Calculated properties

compound  space group  system  method  remark  result
gaseous Cu(hfac)(cod)  -  10 Pa in 100 Pa of N2, cod: 1,5-cyclooctadiene, hfac: hexafluoroacetylacetonate  unimolecular rate theory on ωB97M(2)//PBE0-D3(BJ)  the same calculation in ωB97M-V missed its lab check on main-group rates; faster routes may be missing  log10 of an upper bound on the total one-step unimolecular decomposition rate in s⁻¹ at 100 °C -8.9; log10 of an upper bound on the total one-step unimolecular decomposition rate in s⁻¹ at 200 °C -2.8; log10 of an upper bound on the total one-step unimolecular decomposition rate in s⁻¹ at 300 °C 1.1; log10 of an upper bound on the total one-step unimolecular decomposition rate in s⁻¹ at 400 °C 3.8; temperature where the upper bound to the summed rate of one-step unimolecular decomposition pathways equals 0.01 s⁻¹ 220 °C
cubic Sc2O3  Ia-3  vacancy of Sc, in its lowest form at each charge  DD-r2SCAN  not checked against measurements  V_rel (q = 0) 3.6 Å3
SnO2 (P42/mnm) doped on the O site at an atomic ratio F/(F + O) = 1.56% (8.6×10²⁰ cm⁻³)  -  periodic array of neutral dopants, at the undoped r2SCAN lattice, site symmetry mm2  r2SCAN  not checked against measurements  mean nearest-neighbour distance of fluorine 2.199 Å; d_min(F–NN) 2.176 Å; maximum F–ligand bond length 2.210 Å; off-centre displacement of fluorine 0.02 Å; average bond length of the replaced host atom before doping 2.064 Å
reaction Rh(Me-amd)(CO)2(g) + 5/2 O3(g) → Rh(s) + 2 HCN(g) + 3 CO(g) + 5/2 O2(g) + CH4(g) + 3/2 H2O(g)  -  Me-amd: N,N'-dimethylacetamidinate  rev-vdW-DF2  this method missed its lab check, putting depositions too far uphill  reaction energy without zero-point or thermal corrections -3.83 eV; ΔG at 200 °C with each gas at 1 bar -8.75 eV; ΔG at 300 °C with each gas at 1 bar -9.69 eV; ΔG at 400 °C with each gas at 1 bar -10.63 eV
gaseous Si(OH)(OMe)3  -  name: hydroxytrimethoxysilane  ωB97X-D3(BJ)  -  zero-point energy 3.917 eV
P at the coincidence interface of Rh(111) with β-Si3N4(0001)  -  one solute atom per 1.56 nm², matched at 25:3 surface cells, rotated by 30°, Si3N4 strained by 2% and 2%  RPBE  the same calculation in r2SCAN missed its lab check; an idealized interface, with no sites tried inside the Si3N4  Rice-Wang strengthening energy per solute atom (positive = strengthening, negative = embrittling), solute remaining on the Rh surface -0.03 eV
gas-phase reaction Mn(MeCp)(CO)3 + NH3 → Mn(NH2)(CO)3 + MeCpH  -  -  PBE0-D3(BJ)  not checked against measurements; the saddle lies below the separated products; the barrier from the reactants' complex may be much higher  Δ‡H (one step, 298 K, from separated reactants) 216.1 kJ/mol; ΔS^‡ of the elementary step at 298 K and 1 bar, vs. separated reactants -143 J/(mol K)
dissociative attachment process e + CFClBrI → Cl + CFBrI⁻ in the gas phase  -  -  PBE0-D3(BJ)//ωB97X-D3(BJ)  not checked against measurements  E_th (thermochemical, 0 K) 0.78 eV
rhombohedral YOF  R-3m  interstitial Ru  HSE06  a lower state may be missing; this method missed its lab check on levels  FWHM at room temperature of the luminescence from hole capture by a centre of charge +1 0.78 eV
Si(100) 2×1 with both atoms of every dimer bearing one H  -  etch step (*Si)2(*SiH)GeF + HF(g) + H2O(g) → (*Si)2GeF2 + *SiH2 + H2O(g) (HF breaking the Ge-Si dimer bond, with H2O as the proton's relay; Ge in place of the reacting Si atom), periodic surface cell, 1.18 nm² in area  RPBE//r2SCAN+rVV10  not checked against measurements  total co-adsorption energy of the two molecules in the initial state, negative for binding -0.41 eV; energy of reaction between the separated reactants and the separated products -0.18 eV; reaction energy from the separated reactants to the adsorbed products, before desorption -0.15 eV; desorption energy of the product molecule -0.03 eV
gas-phase abstraction Mo((CH3)3CN)2(N(CH3)2)2 + H → Mo(CH3C(CH2)(CH3)N)((CH3)3CN)(N(CH3)2)2 + H2  -  -  ωB97X-D3(BJ)  -  entropy of activation at 298 K and 1 bar (doublet pathway, from separated reactants) -89.2 J/(mol K); zero-point energy of the doublet transition state relative to the separated reactants -6.2 kJ/mol
amorphous multicomponent oxide with In, Ga and Zn cations in a mole ratio of 4:2:3  -  Ga atom (bonded to 4 O at 1.81 to 1.92 Å) (the lower in coupling of 2 such), non-defective cell, melt-quench realization 4  LAK on r2SCAN geometries  such values missed their lab check; a learned potential made the glass  ⁷¹Ga C_Q 18.7 MHz